Calculated properties

Calculations on monoclinic Sn3Pb3STe5 [Cm] with N12 yield a theoretical minimum direct band gap of 0.340 eV.